Simulation summary

crystal	space group	system	functional	remark	result
antipolar Pbca ZrO2 (001) slab in vacuum (6 cation layers)	-	clean slab, indexed to a 10.1 × 5.3 × 5.1 Å bulk cell	one-shot HSE06 on r2SCAN+rVV10 orbitals and geometries	not checked against measurements	surface energy σ (mean of both faces) 1.67 J/m²; relative energy ΔE referenced to monoclinic P21/c bulk 515.3 meV per cation; polymorph energy of the bulk from which the slab was cut, measured from the monoclinic (P21/c) bulk 54.5 meV per cation
a free-standing (101) film of 8 cation layers cut from polar orthorhombic (Pca21) HfO2	-	polar axis c, with 4 H2O taken up on each face and 1 × (H⁺ taken off on the positive face and H⁺ added on the negative face) per 36 Å² cell	r2SCAN on r2SCAN+rVV10 geometries	not checked against measurements	surface energy σ (mean of both faces, relative to the crystal and free H2O at 0 K) -0.50 J/m²; E_rel w.r.t. monoclinic P21/c bulk and H2O(g) at 0 K -79.5 meV per cation; polymorph energy of the bulk from which the slab was cut, measured from the monoclinic (P21/c) bulk 61.7 meV per cation; ΔE per cell for H2O uptake by the bare film (ΔE < 0 is favorable) -11.792 eV
free-standing Hf0.5Zr0.5O2 slab (parent phase: monoclinic P21/c, orientation: (110), cation layers: 3)	-	clean surfaces, Hf and Zr occupying alternate lattice planes	r2SCAN on r2SCAN+rVV10 geometries	not checked against measurements; it may have no barrier to the lower form; only metastable	surface energy σ (mean of both faces) 1.91 J/m²; relative energy ΔE referenced to monoclinic P21/c bulk 1517.9 meV per cation; abs. face-to-face vacuum-level offset 0.04 eV
6-cation-layer unsupported (112) slab of anatase TiO2 (space group I41/amd)	-	1 × (O → 2 F) per face per cell, cell area 29 Å²	LDA on r2SCAN+rVV10 geometries	not checked against measurements	surface energy σ (mean of both faces, relative to the crystal and free HF and H2O at 0 K) 0.16 J/m²; reaction energy relative to the bare film per O replaced by 2 F, consuming HF and releasing H2O (negative if favorable) -1.683 eV; abs. face-to-face vacuum-level offset 0.01 eV
(0001) slab in vacuum with 6 cation layers cleaved from bulk wurtzite ZnO (space group P6_3mc)	-	2×2 cell, adsorbates: NH2⁻ (positive face) and H⁺ (negative face), coverage 2 per 36 Å² on each face	r2SCAN+rVV10	not checked against measurements	surface energy σ (mean of both faces, relative to the crystal and free NH3 at 0 K) 0.77 J/m²; ΔE vs. bulk WZ (P63mc) + free NH3 at 0 K 143.8 meV per cation
titanium disilicide (TiSi2)	Fddd	(101)-oriented surface, axes: 4.8 × 8.3 × 8.5 Å	optB88-vdW//rev-vdW-DF2	not checked against measurements; in this method the crystal is unstable against its neighbouring phases	surface energy σ 1.90 J/m²